HISS predicts that a regular Si atom (as a self-trapping site) near the interface of SiO2 on Si3N4 (2.4 Å into the amorphous Si3N4 from interface 1, at a site bonded to 4 N, Fermi level at the VBM of amorphous Si3N4) (remark: one site in one model; not checked against measurements) has a formation energy referenced to the neutral as-built site, charge state 0 of 0.00 eV, a formation energy referenced to the neutral as-built site, charge state -1 of 3.93 eV and a formation energy referenced to the neutral as-built site, charge state -2 of 8.82 eV.
r2SCAN meta-GGA gives InAs (indium arsenide) in F4̄3m, No. 216 (sheared along [11̄0] on (111), cell otherwise free to relax) (remark: on a k-mesh that may miss the band edges) a calculated band gap at 17.5% shear strain of 0.17 eV, a calculated band gap at 21% shear strain of 0.11 eV, a calculated band gap at 24.5% shear strain of 0.00 eV, a calculated band gap at 28% shear strain of 0.00 eV, a calculated band gap at 31.5% shear strain of 0.00 eV and a calculated band gap at 35% shear strain of 0.00 eV.
HSE06 on r2SCAN geometries predicts that an O atom (bonded to 1 In, 1 Ga and 1 Zn; 3.71 Å from the defect) at interstitial H (charge -1; as a hydroxyl; nearest metals Ga at 2.3 Å, Zn at 2.5 Å, Ga at 2.5 Å, Ga at 2.8 Å and Zn at 3.0 Å) in non-crystalline In–Ga–Zn oxide with [In]:[Ga]:[Zn] = 1:1:2 (remark: such values missed their lab check; a learned potential made the glass; metals trap two of the electrons, and in HSE06 such forms are almost never as stable as charge +1; includes a lasting rearrangement of the glass; the sign means little, as η is near 1) has a ¹⁷O NMR quadrupolar coupling parameter C_Q of 5.89 MHz.
rev-vdW-DF2 gives OH/Ir(211) (methylcyclopentadienyl precoverage 1.6 nm⁻²) (surface cell area 1.82 nm²) a nearest-neighbour O_ads–Ir_surf distance of 2.12 Å and a d_O–H of the adsorbed species of 0.98 Å.
r2SCAN+rVV10 predicts that Hf(NMe2)4* on bare Ru(101̄0) (undissociated, 1.09 molecules/nm²) has a deformation energy of the substrate of 0.29 eV, a molecular deformation energy on adsorption of 2.47 eV, an adsorbate-surface interaction energy E_int at the adsorbed geometry of -7.47 eV and a nonlocal dispersion contribution to the adsorption energy of -1.52 eV.
r2SCAN meta-GGA gives diffusion of the Sc vacancy along the coincidence interface of Al3Sc(111) with N-terminated wurtzite AlN(000-1) (matched at 4:13 surface cells, rotated by 13.9°, AlN strained by 3.2% and 3.2%) (remark: this method missed its lab check; an idealized interface) a migration barrier along [101̄] of 2.75 eV, a migration barrier along [1̄21̄] of 2.97 eV, a lowest-direction migration energy relative to bulk of -1.12 eV and a migration barrier in the easiest direction minus the bulk's, plus the segregation energy of -1.94 eV.
rev-vdW-DF2 gives an ordered monolayer of the carboxylic acid C13H23F3O2 (R-COOH → RCOO* + ½ H2, R = 12,12,12-trifluorododecyl) on bare Au(111) surface (Γ = 4.58 molecules nm⁻², 1/cell) (remark: this kind of calculation missed its lab check; such tilts were far too large; without the herringbone reconstruction) a cant angle of the chains from the surface normal of 37 degrees.
G0W0@ωB97X-D3(BJ)//ωB97X-D3(BJ) gives gaseous TiCpMe2 (name: (cyclopentadienyl)dimethyltitanium) (remark: not checked against measurements) an E_B of occupied level 7 (numbered from the HOMO, degenerate levels grouped) of 13.4 eV, an E_B of occupied level 8 (numbered from the HOMO, degenerate levels grouped) of 13.5 eV, an E_B of occupied level 9 (numbered from the HOMO, degenerate levels grouped) of 14.0 eV, an E_B of occupied level 10 (numbered from the HOMO, degenerate levels grouped) of 17.8 eV, an E_B of occupied level 11 (numbered from the HOMO, degenerate levels grouped) of 18.2 eV and an E_B of occupied level 12 (numbered from the HOMO, degenerate levels grouped) of 21.0 eV.
transition-state theory with Eckart tunneling on r2SCAN-D4//ωB97X-D3(BJ) gives SiI(OCH₃)₃ + HI → SiI₂(OCH₃)₂ + CH₃OH (gas-phase protonolysis) (remark: the same calculation in ωB97M-V missed its lab check on rates) a log10 k_HPL at 100 °C (k in cm³/molecule/s) of -25.7, a log10 k_HPL at 200 °C (k in cm³/molecule/s) of -23.2, a log10 k_HPL at 300 °C (k in cm³/molecule/s) of -21.6 and a log10 k_HPL at 400 °C (k in cm³/molecule/s) of -20.4.
PBE0-D3(BJ)/SMD//B3LYP-D4 with no outer waters gives the aqueous conversion of [WF2(OH)2(H2O)2] (distorted octahedral, triplet) to [WOF2(H2O)3] (octahedral, singlet) (water in the balanced reaction taken as liquid) (remark: not checked against measurements) a ΔG°(25 °C) of 63.1 kJ/mol.
DFT (PBEsol) gives the band of the scissor of NH2 bonded to Hf (one mode per cell) at the reacting site after the step O-HfI3* + NH3 → O-HfI2(NH2)* + HI (earlier: HfI4 binds at O-H and loses I as HI) on α-cristobalite SiO₂(101) with a single-silanol density of 4.9 nm⁻² (cell area 1.6 nm²) (remark: not checked against measurements; another conformer than in r2SCAN+rVV10; the product may have lower forms) an IR band intensity per simulation cell (electric field along the surface normal) of 6.7 km/mol.
r2SCAN ΔSCF on r2SCAN+rVV10 geometries predicts that an O atom (bonded to H and C, and to Co of the surface) of intact adsorbed CF3COOH on bare Co(0001) (coverage 1.19 per nm²) (remark: not checked against measurements) has an O 1s CLS with the bare substrate's work function added, vs. gaseous CF₃COOH (O site bonded to H and C) of -3.32 eV, an initial-state part of the O 1s shift (relative to O bonded to H and C in gaseous CF3COOH, after adding the adsorbate-free surface's work function) of -0.15 eV and a final-state (screening) part of the O 1s shift (relative to O bonded to H and C in gaseous CF3COOH, after adding the adsorbate-free surface's work function) of -3.17 eV.
r2SCAN on r2SCAN+rVV10 geometries gives an unsupported (111) nanosheet comprising 6 cationic layers of orthorhombic Pca21-Hf₀.₅Zr₀.₅O₂ (polar axis c, Hf and Zr in alternate planes, with 1 × (OH⁻ added on the positive face and H⁺ added on the negative face), doped with 1 Si for Hf per 45 Å² cell, dopants in the outermost cation layer at the polarization's negative face) (remark: the same calculation in r2SCAN+rVV10 missed its lab check; includes a lasting rearrangement of the host) a segregation energy relative to the film center (negative = favorable) of -1.439 eV per Si.
HSE06 hybrid DFT predicts that an O interstitial near the Al₂O₃/Al₀.₂₅Ga₀.₇₅N(0001) interface (0.9 Å into the amorphous Al2O3 from interface 1, the Ga face, (0001), of Al0.25Ga0.75N against Al2O3, bonded to 3 Al at charge +1, bonded to 3 Al at charge -2) (remark: one site in one model; the defect moves or rebonds away from this site; this method missed its lab check; includes rebonding) has an offset ΔQ of the potential energy minima in the configuration coordinate diagram, 0/-2 of 10.4 amu^½ Å.
PBEsol ΔSCF on r2SCAN+rVV10 geometries gives an N atom (in C4H13N2OTi; bonded to 2 C and Ti) of the adsorbed product of the step O-Ti(NMe2)3* + H2O → O-Ti(NMe2)2(OH)* + HNMe2 (earlier: Ti(NMe2)4 binds at O-H and loses NMe2 as HNMe2) on a-InGaZnO₄ with OH coverage of 6.9 nm⁻² (adsorbed at an areal density of 0.86/nm²) (remark: not checked against measurements; one small patch, and a learned potential made the glass; the surface is metastable, as it has a lower form; the product may have lower forms) a N 1s core-level shift with respect to N bound to 2 C and Ti in gaseous Ti(NMe2)4 of -0.18 eV.
PBE0-D3(BJ)//ωB97X-D3(BJ) predicts that the pre-reactive complex for the protonolysis reaction SiBr₃OH + H₂O → SiBr₂(OH)₂ + HBr in the gas phase (calculated as a singlet) (remark: not checked against measurements) has a H_rel (298 K, separated reactants as zero) of -32.9 kJ/mol.